DFT results

HSE06 gives a sodium substitutional in diamond (carbon) (charge -2, spin 1/2, about C3v symmetry, nucleus: Na with 12 C at 1.86 to 2.57 Å, part of the defect, 1.86 Å from the atom with the most spin) (remark: the isotropic part lacks core polarization) a principal ²³Na hyperfine value (smallest in size) of -49.5 MHz, a principal ²³Na hyperfine value (middle in size) of -49.5 MHz and a principal ²³Na hyperfine value (largest in size) of 65.0 MHz.
HSE06 gives a sodium–sulfur defect pair (Na_{Zn}–S_{O}) in zinc monoxide (charge 0, spin 1/2, about C3v symmetry, nucleus: Na with 4 O at 2.13 to 2.54 Å and 1 S at 2.60 Å, part of the defect, 2.6 Å from the atom with the most spin) (remark: this charge is never the stable one; the isotropic part lacks core polarization) a principal ²³Na hyperfine value (smallest in size) of -0.37 MHz, a principal ²³Na hyperfine value (middle in size) of -14.7 MHz and a principal ²³Na hyperfine value (largest in size) of -14.7 MHz.